a single Ni adatom on one layer of pseudomorphic Ni on Cu(100)
functional: PBEsol
remark: not checked against measurements; the added element's arrangement is assumed
lowest-barrier direction's hop activation energy: 1.010 eV
Ea for exchange with a surface atom: 0.444 eV

one Ru adatom on Ru(0001) with substitutional Al at x = 0.25 in the first atomic layer
functional: RPBE
remark: not checked against measurements; functionals disagree on its spin; the added element's arrangement is assumed
lowest-barrier direction's hop activation energy: 0.649 eV

a single Cu adatom on two layers of pseudomorphic Nb on Ta(110)
functional: RPBE
remark: not checked against measurements; the added element's arrangement is assumed
lowest-barrier direction's hop activation energy: 0.237 eV

a single Cu adatom on Co(0001) with Sb in a quarter of its top layer
functional: r²SCAN+rVV10
remark: not checked against measurements; the added element's arrangement is assumed
lowest-barrier direction's hop activation energy: 0.337 eV
Ea for exchange with a surface atom: 0.933 eV

a single Mo adatom on Mo(110) with Ni in a quarter of its top layer
functional: PBEsol
remark: not checked against measurements; the added element's arrangement is assumed
lowest-barrier direction's hop activation energy: 1.054 eV
Ea for exchange with a surface atom: 1.091 eV

a single Cu adatom on Ir(111) with a quarter monolayer of S
functional: RPBE
remark: not checked against measurements; the added element's arrangement is assumed
lowest-barrier direction's hop activation energy: 0.268 eV

Ru on W(110)-supported pseudomorphic bilayer Ag (one adatom)
functional: RPBE
remark: not checked against measurements; a lower route may have been missed; a lower site may have been missed; the adatom is partly embedded, or the surface buckles under it; probably depends on the cell's size; the added element's arrangement is assumed
lowest-barrier direction's hop activation energy: 0.323 eV
Ea for exchange with a surface atom: 0.468 eV

single O adatom on the Pd(111) surface
functional: RPBE
remark: the same calculation in r2SCAN+rVV10 missed its lab check on barriers; the slab's magnetism may be an artefact
lowest-barrier direction's hop activation energy: 0.486 eV

a single Cu adatom on Rh(111) under 1.5% of biaxial tension
functional: PBEsol
remark: not checked against measurements
lowest-barrier direction's hop activation energy: 0.124 eV